Benchmark for PbBe2(PO4)2 (P21/c)

Density
- calculated, r²SCAN: 4.48 g/cm³
- calculated, r2SCAN+rVV10: 4.59 g/cm³
- expt.: 4.504 g/cm³ (hurlbutite type, calculated from X-ray cell, X-ray diffraction)